{"formula": "Na2AuSn3", "sg": "P63/mmc", "case": "W substituting for Na (6-fold site), 1 in 8", "xc": "r²SCAN", "substitution energy [eV]": 4.73}
{"formula": "niobium molybdenum oxide (Nb2MoO8)", "sg": "P1", "case": "point defect Zr(Nb) (site 2 of 2), 1 out of 6", "xc": "HSE06", "remark": "doubtful: it includes the strain energy of another functional's geometry", "substitution energy [eV]": 1.20}
{"formula": "titanium carbide (Ti8C5)", "sg": "R-3m", "case": "point defect Ir(Ti) (3-fold site), 1 out of 16", "xc": "PBEsol", "substitution energy [eV]": 0.82}
{"formula": "Ta2Co6B", "sg": "Fm-3m", "case": "C substituting for B, 1 in 4", "xc": "SevenNet-0 (machine-learned potential)", "substitution energy [eV]": 0.95}
{"formula": "TaMo3S4Se4", "sg": "P1", "case": "point defect Te(Se) (site 3 of 4), 1 out of 8", "xc": "r2SCAN+rVV10", "substitution energy [eV]": 0.70}
{"formula": "V-W compound V2W", "sg": "Fd-3m", "case": "point defect Mo(V), 1 out of 16", "xc": "PBEsol", "substitution energy [eV]": 0.52}
{"formula": "rhodium palladium telluride (RhPd3Te6)", "sg": "R3", "case": "point defect In(Pd) (site 2 of 3), 1 out of 12", "xc": "MACE-MPA-0 (machine-learned potential)", "substitution energy [eV]": 0.68}
{"formula": "mullite-type Bi2Al4O9", "case": "point defect Zn(Bi), 1 out of 4", "xc": "PBEsol", "substitution energy [eV]": 2.03}
{"formula": "InGa4P4As", "sg": "Cm", "case": "point defect Si(Ga) (site 3 of 4), 1 out of 12", "xc": "r²SCAN", "substitution energy [eV]": 1.75}
{"formula": "Sc-Zr-Co compound ScZr3Co8", "sg": "R3m", "case": "point defect Ti(Sc), 1 out of 4", "xc": "r2SCAN+SOC", "remark": "doubtful: it includes the strain energy of another functional's geometry", "substitution energy [eV]": 0.15}
{"formula": "δ-strontium metasilicate", "case": "point defect Na(Sr) (site 3 of 3), 1 out of 6", "xc": "PBEsol", "substitution energy [eV]": 5.04}
{"formula": "Ni-Cu-In compound Ni5Cu3In4", "sg": "P3m1", "case": "point defect Pb(In) (next to 3 Cu, 3 In and 8 Ni), 1 out of 12", "xc": "HSE06", "remark": "doubtful: it includes the strain energy of another functional's geometry", "substitution energy [eV]": 0.84}
{"formula": "AlSiCN", "sg": "P3m1", "case": "Bi substituting for Si, 1 in 18", "xc": "PBEsol", "substitution energy [eV]": 6.76}
{"formula": "Rb2Sb2Al2O7", "sg": "P-3m1", "case": "point defect Cl(O) (5-fold site), 1 out of 14", "xc": "optB86b-vdW", "remark": "doubtful: it includes the strain energy of another functional's geometry", "substitution energy [eV]": 2.75}
{"formula": "Cd4Hg3S6Se", "sg": "P1", "case": "point defect Sb(S) (site 6 of 6), 1 out of 12", "xc": "HSE06", "remark": "doubtful: it includes the strain energy of another functional's geometry", "substitution energy [eV]": 2.17}
{"formula": "CaIn2O4", "sg": "Cmcm", "case": "N substituting for O (next to 2 Ca and 3 In), 1 in 16", "xc": "HSE06", "substitution energy [eV]": 5.18}
{"formula": "niobium boride (Nb2B3)", "sg": "C2/c", "case": "point defect Ga(B) (site 1 of 3), 1 out of 30", "xc": "HSE06", "substitution energy [eV]": 3.60}
{"formula": "V-Rh-Pt compound V6RhPt", "sg": "Pm-3", "case": "point defect Co(Rh), 1 out of 4", "xc": "vdW-DF-cx", "remark": "doubtful: it includes the strain energy of another functional's geometry", "substitution energy [eV]": 0.54}
{"formula": "K2H2MnOF5", "sg": "P2_1/m", "case": "point defect S(O), 1 out of 4", "xc": "r2SCAN+rVV10", "remark": "not the ground state; doubtful: it includes the strain energy of another functional's geometry", "substitution energy [eV]": 2.92}
{"formula": "Mg-Pd compound Mg5Pd", "sg": "P31m", "case": "point defect Ni(Pd), 1 out of 12", "xc": "r²SCAN", "substitution energy [eV]": 1.62}
{"formula": "V-Rh compound VRh", "sg": "P4/mmm", "case": "point defect Mo(V), 1 out of 16", "xc": "SevenNet-l3i5 (machine-learned potential)", "substitution energy [eV]": 0.32}
{"formula": "Mo6GaSi", "sg": "Pm-3", "case": "Nb substituting for Mo, 1 in 24", "xc": "r2SCAN+SOC", "substitution energy [eV]": -0.33}
{"formula": "Au9CuIn2", "sg": "P4/mmm", "case": "Ag substituting for Au (site 4 of 4), 1 in 18", "xc": "HSE06", "substitution energy [eV]": -0.02}
{"formula": "Cd5HgSe4Te2", "sg": "Cm", "case": "point defect As(Te) (next to 3 Cd and 1 Hg), 1 out of 6", "xc": "PBEsol", "substitution energy [eV]": 1.19}